{"compound": "NbPI", "space_group": "No. 156", "method": "PBEsol+SOC", "theoretical bandgap energy [eV]": 0.0}